{"formula": "In2O3", "case": "(0001) film, about 10 Å thick", "xc": "DFT (PBE)", "ionization energy [eV]": 6.6}
{"formula": "monoclinic Hf₂S₈SnTi", "sg": "Cm, #8", "case": "sheet, number of layers: 1", "xc": "PBE+D3(BJ)", "ionization energy [eV]": 6.3}
{"formula": "(112̄0) rhombohedral C₂SiTa surface", "sg": "R3m, #160", "case": "6.4 Å thick layer", "xc": "DFT (PBE)", "ionization energy [eV]": 4.0}
{"formula": "(112̄0) rhombohedral GeSiSn₂ surface", "sg": "R3m, #160", "case": "8.7 Å film with H-terminated surfaces", "xc": "DFT (PBE)", "ionization energy [eV]": 4.6}
{"formula": "tetragonal CdMoO₆Te", "sg": "P4̄2₁m, #113", "case": "sheet, 2-layer slab", "xc": "HSE06@PBE", "ionization energy [eV]": 8.9}
{"formula": "(0001) alpha-Al₂O₃ surface", "sg": "R3̄c, #167", "case": "8.7 Å thick layer", "xc": "DFT (PBEsol)", "ionization energy [eV]": 6.7}
{"formula": "(100) tetragonal HfO₄Zr surface", "sg": "I4̄m2, #119", "case": "8.0 Å thick layer", "xc": "DFT (PBE)", "ionization energy [eV]": 6.7}
{"formula": "(101̄0) wurtzite TeZn surface", "case": "7.5 Å thick layer", "xc": "DFT (PBE)", "ionization energy [eV]": 5.3, "experiment": "TeZn (F-43m): ionisation energy = 5.79 eV"}
{"formula": "monoclinic AuCuF₂O₄", "sg": "C2, #5", "case": "sheet, number of layers: 1", "xc": "PBE+D3(BJ)", "ionization energy [eV]": 7.0}
{"formula": "rhombohedral SbScSeTe₂", "sg": "R3m, #160", "case": "sheet, number of layers: 1", "xc": "DFT-LDA", "remark": "doubtful", "ionization energy [eV]": 6.0}
{"formula": "(112̄0) α-GaLiO₂ surface", "case": "4.4 Å thick layer", "xc": "WC", "ionization energy [eV]": 5.5}
{"formula": "AlAs₃GaIn", "case": "(11-20) film, approximately 8 Å thick, indexed in the ordered unit cell, with Sb on the outermost As sites", "xc": "PBE+D3", "ionization energy [eV]": 4.9}
{"formula": "(010) monoclinic ClKO₃ surface", "sg": "P2₁/m, #11", "case": "11.2 Å thick layer", "xc": "BLYP", "ionization energy [eV]": 6.6}
{"formula": "stishovite (O₂Si)", "sg": "P4₂/mnm, #136", "case": "(100) facet, 12.6 Å thick layer", "xc": "HSE06@PBE", "ionization energy [eV]": 10.0, "experiment": "O2Si (amorphous): ionisation energy = 9.4 eV"}
{"formula": "HfTiO4", "sg": "I-4m2", "case": "(100) surface, 5.8 Å film", "xc": "HSE03", "ionization energy [eV]": 7.5}
{"formula": "(101̄0) rhombohedral O₆TeW surface", "sg": "R3̄, #148", "case": "5.9 Å thick layer", "xc": "r2SCAN meta-GGA", "ionization energy [eV]": 8.9}